With r2SCAN+rVV10, we obtain for a top Zn atom (originally bonded to 4 F and 1 O) carrying 2 PMe3 on fluorinated wurtzite ZnO (10-10) surface with an F coverage of 11.9 nm⁻² (1.34 nm² slab cell) (remark: a state may be metastable; the surface is metastable, as it has a lower form) a Bader charge of the Zn atom of 1.04 e, a total Bader charge of the ligands of 0.63 e, an outward displacement of the Zn atom of 1.55 Å, a length of the Zn atom's shortest bond to the surface of 1.94 Å and a number of the Zn atom's remaining bonds to the surface of 2.